Calculated properties

Q: What does transition-state theory on r²SCAN+rVV10 give for the reaction C8H18O3P* + H2O → OctPO3H2 + OH* at a full inhibitor layer of octylphosphonic acid (bound by OctPO3H2 + OH* → PC8H18O3* + H2O; 4.1 per nm²) on amorphous SiO2 with 4.1 OH per 100 Å² of surface (lateral cell area 1.45 nm², under 10 Pa of gas) (remark: this method missed its lab check on layers' densities and losses; a higher saddle may lie on the way; no saddle was found; one patch of a glass that a learned potential made; the loss may only thin the layer; the reference surface relaxed to a lower form; the slab has a lower form)?
A: The log₁₀ of the net reaction rate per surface site (s⁻¹) at 150 °C, side reactions ignored is -3.6, the log₁₀ of the net reaction rate per surface site (s⁻¹) at 250 °C, side reactions ignored is -0.8, the log₁₀ of the net reaction rate per surface site (s⁻¹) at 350 °C, side reactions ignored is 1.0 and the log₁₀ of the net reaction rate per surface site (s⁻¹) at 450 °C, side reactions ignored is 2.3.

Q: What does transition-state theory on r²SCAN+rVV10 give for the reaction [C2H3O2]* + HfCpCl3 → Cl* + [C2H3O2]Hf(C5H5)Cl2* (HfCpCl3 = trichloro(cyclopentadienyl)hafnium) at a full inhibitor layer of acetic acid (bound by AcOH → C2H3O2* + ½ H2; 6.7 per nm²) on bare Cu(111) (1.48 nm² cell, gas at 10 Pa) (remark: not checked against measurements; the product can fall back, so it assumes a further step that takes 1 s; with estimated vibrations)?
A: The log₁₀ of the net reaction rate per surface site (s⁻¹) at 150 °C, side reactions ignored is -4.7, the log₁₀ of the net reaction rate per surface site (s⁻¹) at 250 °C, side reactions ignored is -4.4 and the log₁₀ of the net reaction rate per surface site (s⁻¹) at 350 °C, side reactions ignored is -5.7.

Task: estimate the transition-state theory on r²SCAN+rVV10 result for the reaction [C6H5N]H* + HfCl4 → [C6H5N]HfCl3* + HCl at a full inhibitor layer of aniline (bound by aniline → C6H6N* + ½ H2; 2.7 per nm²), less one molecule per cell, on W(110) (clean surface) (lateral cell area 1.48 nm², under 10 Pa of gas) (remark: not checked against measurements; from a constrained structure, not a true saddle; with estimated vibrations).
Answer: log₁₀ of the net reaction rate per surface site (s⁻¹) at 150 °C, side reactions ignored -3.0, log₁₀ of the net reaction rate per surface site (s⁻¹) at 250 °C, side reactions ignored 0.6 and log₁₀ of the net reaction rate per surface site (s⁻¹) at 350 °C, side reactions ignored 2.9

Task: estimate the transition-state theory on rev-vdW-DF2//r²SCAN+rVV10 result for the reaction O-[C4H12NSi]* + MoO2Cl2 → O-MoOCl2(O[C4H12NSi])* at a full inhibitor layer of bis(dimethylamino)dimethylsilane (bound by SiMe2(NMe2)2 + H* → SiC4H12N* + C2H7N; 1.7 per nm²) on amorphous HfO2 with 6.7 OH per 100 Å² of surface (lateral cell area 1.19 nm², under 10 Pa of gas) (remark: not checked against measurements; an unconfirmed saddle; one patch of a glass that a learned potential made; the product can fall back, so it assumes a further step that takes 1 s; with estimated vibrations).
Answer: log₁₀ of the net reaction rate per surface site (s⁻¹) at 250 °C, side reactions ignored -10.6, log₁₀ of the net reaction rate per surface site (s⁻¹) at 400 °C, side reactions ignored -8.5 and log₁₀ of the net reaction rate per surface site (s⁻¹) at 550 °C, side reactions ignored -8.9

Task: estimate the transition-state theory on r²SCAN+rVV10 result for the reaction MoO2Br2 → MoO2Br* + Br* at a full inhibitor layer of butanethiol (bound by BuSH → C4H9S* + ½ H2; 5.6 per nm²) on bare (100) face of TiN (lateral cell area 1.78 nm², under 10 Pa of gas) (remark: not checked against measurements; from a constrained structure, not a true saddle; other bonds change too; the inhibitors move aside, over an unknown barrier; the reference layer relaxed to a lower form; the top is only an upper limit; the top may be a constrained point on the way into the layer; with estimated vibrations).
Answer: log₁₀ of the net reaction rate per surface site (s⁻¹) at 250 °C, side reactions ignored -9.1 and log₁₀ of the net reaction rate per surface site (s⁻¹) at 400 °C, side reactions ignored -7.5

Q: What does transition-state theory on r²SCAN+rVV10 give for the reaction RuO4 → RuO3* + O* at a full inhibitor layer of diethyl sulfide (bound by Et2S → C2H5S* + C2H5*; 2.5 per nm²), less one molecule per cell, on Ru(0001) (clean surface) (lateral cell area 1.57 nm², under 10 Pa of gas) (remark: not checked against measurements; a structure isn't fully relaxed; from a constrained structure, not a true saddle; the inhibitors move aside, over an unknown barrier; the product can fall back, so it assumes a further step that takes 1 s; with estimated vibrations)?
A: The log₁₀ of the net reaction rate per surface site (s⁻¹) at 150 °C, side reactions ignored is 3.6, the log₁₀ of the net reaction rate per surface site (s⁻¹) at 250 °C, side reactions ignored is 3.0 and the log₁₀ of the net reaction rate per surface site (s⁻¹) at 350 °C, side reactions ignored is 2.7.